Calculated properties

Zr₄Zn₃Al(1 1 0) surface [No. 123], t_film = 4.3 Å | HSE06 hybrid DFT (remark: doubtful: it includes the strain energy of another functional's geometry) | γ_surf 1.73 J/m²
RhCoNiAl3 [P4mm], (110) surface, 8.2 Å film | DFT (PBEsol) | γ_surf 2.00 J/m²
Sr₂IrRh₄Sb₃ [No. 115], neutral Sb-site vacancy (5-fold site), 30-atom host supercell | r2SCAN meta-GGA | mean outward displacement of first-shell atoms from the defect site 0.122 Å | maximum host-atom displacement 0.414 Å
Ti₉ScAl₂₆ [No. 139] | BEEF-vdW | density of states within about 0.4 eV of the Fermi energy 0.517 states/eV per atom
Ba4CuPt7 [P2/m], far pair | DFT (PBEsol) | density of states within about 0.4 eV of the Fermi energy 0.455 states/eV per atom | pair binding energy (negative = bound) -0.024 eV
ordered LaPt₂Ge₀.₅Si₁.₅ [No. 115], neutral Pt-site vacancy (site 2 of 3), 30-atom cell, chemical potentials of the pure elements | r2SCAN+SOC (remark: doubtful: it includes the strain energy of another functional's geometry) | ΔEf 1.82 eV
ordered CaSn₀.₅Ge₀.₅Te₂ [No. 10], neutral Te-on-Ge antisite defect, 32-atom cell, chemical potentials of the pure elements | DFT (PBEsol) | ΔEf 1.56 eV
V₃W₃Mo [No. 2] | HSE06 hybrid DFT | density of states within about 0.4 eV of the Fermi energy 0.611 states/eV per atom
LiNbO3-type MgTiO3 [R3c], Ru substituting for Ti, 1 in 8 | HSE06 hybrid DFT (remark: doubtful) | computed widest gap in the density of states around EF 1.999 eV [observed: undoped MgTiO3 (R-3): band gap 3.7 eV (298 K)]
Ca₄CuGa [No. 97], neutral Cu-site vacancy, 24-atom host supercell | r2SCAN meta-GGA | density of states within about 0.4 eV of the Fermi energy 0.823 states/eV per atom
MnNiF₆(112̄0) surface [No. 148], t_film = 4.9 Å | r2SCAN+rVV10 | ionization potential (IP) 8.35 eV
Mo₂CoNi [No. 139] | DFT (PBEsol) (remark: without LO-TO splitting) | highest Γ-point phonon frequency 243 cm-1
Ta₅Nb₄Pt, (110) thin film, ~9 Å slab cut parallel to {110} of the cubic parent structure, with Hf occupying the outermost Nb sites | DFT (PBEsol) | nearest-neighbor distance averaged over all atoms 2.737 Å | separation of the outermost nuclei along the surface normal 7.331 Å | distance from a substituent to the closest unsubstituted atom of the slab 2.794 Å
Ta₆W₅Mo(0 1 0) surface [No. 71], t_film = 20.4 Å | HISS | computed E_gap 0.00 eV
Mo₂Ir₃Pt₃ [No. 6] | HSE06 hybrid DFT | computed E_gap 0.00 eV
La₃PSe₂ [No. 71], neutral P-site vacancy, 30-atom host supercell | r2SCAN meta-GGA | density of states within about 0.4 eV of the Fermi energy 0.523 states/eV per atom
magnesium boronitride (Mg₃BN₃) [No. 194], Er replacing Mg (4-fold site), on 1 of 24 sublattice sites | DFT (PBEsol) | unit-cell edge length a 3.563 Å | length of lattice vector c 16.04 Å | average of the 4 shortest interatomic distances from the doping site 2.256 Å | ΔV/V (per-atom volumes) 1.571 %
NbPtSe₂Te₂, 2D sheet | DFT-LDA (remark: doubtful) | work function 4.66 eV
SiO2 [Cmc21], N substituting for O (site 2 of 5), 1 in 16 | vdW-DF-C09 (remark: doubtful: it includes the strain energy of another functional's geometry) | substitution energy 4.81 eV
ordered In₀.₇₅Ga₀.₂₅As [No. 25], Pb replacing In (site 2 of 2), on 1 of 12 sublattice sites | optB88-vdW (remark: doubtful: it includes the strain energy of another functional's geometry) | substitution energy 0.93 eV
Ba3Ru2NiO9 [P-3m1], Fe substituting for Ru, 1 in 4 | r2SCAN+rVV10 (remark: not the ground state) | total spin moment ms of the cell 16 μ_B | largest atomic spin magnetic moment 2.707 μ_B
nickel monosilicide (NiSi) [No. 59], Ga replacing Ni, on 1 of 16 sublattice sites | DFT (PBEsol) | density of states within about 0.4 eV of the Fermi energy 0.353 states/eV per atom
Cs₂BiF₆(1 1 1) surface [No. 225], t_film = 16.1 Å | r2SCAN+SOC (remark: doubtful: it includes the strain energy of another functional's geometry) | γ_surf 0.07 J/m²
HgGa₄As₄S(112̄0) surface [No. 160], t_film = 4.0 Å | r2SCAN meta-GGA (remark: doubtful: the cells may differ in a second way, such as a distortion that only some of them made, so their differences needn't come from the stated change) | ionization potential (IP) 5.62 eV
InAlGa2As2Sb2 [Cm] | HSE06 hybrid DFT | mixing energy relative to InAl₃As₂Sb₂ and InGa₃As₂Sb₂ in the Cm structure -7.146 meV per atom
ordered Al₀.₅In₀.₂₅Ga₀.₂₅Se₀.₅S₀.₅ [No. 8] | r2SCAN+D3(BJ) | computed E_gap 1.90 eV
Ca₃Pd₂Sn₃ [No. 2], neutral Sn-site vacancy (3-fold site), 32-atom cell, chemical potentials of the pure elements | SevenNet-0 (machine-learned potential) | ΔEf 1.82 eV
MgScSe2 [R3m], S substituting for Se (site 1 of 2), 1 in 14 | DFT-LDA (remark: doubtful: it includes the strain energy of another functional's geometry) | substitution energy -0.60 eV
Ca₂LaGa₆ [No. 191] | DFT (PBEsol) | ΔEf -0.57 eV per atom
Ba₄SrIn₆ [No. 187], neutral In-site vacancy (10-fold site), 33-atom host supercell | r2SCAN+rVV10 | density of states within about 0.4 eV of the Fermi energy 0.635 states/eV per atom
ordered BeGeP₁.₅As₀.₅ [No. 5], B replacing Be, on 1 of 8 sublattice sites | rev-vdW-DF2 (remark: doubtful: it includes the strain energy of another functional's geometry) | substitution energy 1.36 eV
Mg₃Sc₄Hf [No. 123] | r2SCAN meta-GGA | ΔEf -0.03 eV per atom